* Ta2O5 [C2]: r2SCANh net magnetic moment μ 0.00 μB/atom